Computed values

Calculations on the (01-1) facet of AlAu<sub>4</sub>Cu<sub>5</sub> (P-1) with r²SCAN yield a work function of 4.67 eV.
Calculations on silicon monoselenide (SiSe) (Cmc2<sub>1</sub>) with r²SCAN+rVV10 yield a bulk modulus of 30 GPa.
With HSE06, with a core hole and no reference, we obtain for tetragonal perovskite strontium stannate a mean O 1s binding energy with a core hole in HSE06 of 526.41 eV.
With G0W0 with spin-orbit coupling, we obtain for orthorhombic distrontium silicide a computed band gap of 0.94 eV.
With vdW-DF-cx, we obtain for GeSb<sub>2</sub>Se<sub>4</sub> (R3m) a net magnetic moment of 0.00 μB per atom.
With r²SCAN+rVV10, we obtain for In<sub>3</sub>CuPd<sub>2</sub>Er<sub>3</sub> (P-62m) a shear modulus of 46 GPa and a Young's modulus of 119 GPa.
Calculations on forsterite (magnesium orthosilicate) (Pnma) (temperature: 300) with r²SCAN yield a lattice thermal conductivity along c at 300 K by the Boltzmann equation in r2SCAN of 13.83 W/(m K). Experiment gives Mg2SiO4 (Pnma) a thermal conductivity of 3 W/(m K) (forsterite, ceramic, approximate typical value).
Calculations on the (110) facet of α-zinc orthovanadate with r²SCAN yield a surface energy of 0.78 J/m².
Calculations on Nb<sub>2</sub>SrKO<sub>6</sub>F (Immm) with r²SCAN yield a density of 4.27 g/cm³, an energy above competing phases of 1 meV/atom and a cohesive energy of 6.16 eV/atom.
Calculations on Cr4SiS8 (F-43m) with r²SCAN+U, Reuss's bound at 300 K yield a Reuss bulk modulus at 300 K by r2SCAN+U of 64.9 GPa.
With the Bethe-Salpeter equation (on r²SCAN's bands), we obtain for Te2O5 (P21) a binding energy of the lowest singlet exciton by the Bethe-Salpeter equation of 0.562 eV, a height of the lowest singlet exciton above the lowest triplet of 164.9 meV, a best-polarised oscillator strength of the first bright exciton of 1.2 per nm³, a total oscillator strength of the first bright exciton of 0.41 per nm³, a separation of the lowest singlet from the first that isn't dark of 0.000 meV and a height of the first bright exciton above the lowest singlet of 129 meV.
Calculations on Ta<sub>2</sub>ZrC<sub>3</sub> (P-3m1) with r²SCAN yield a density of 11.59 g/cm³, an energy above competing phases of -1 meV/atom, a cohesive energy of 8.24 eV/atom and a states at Fermi level of 0.26 per eV per atom.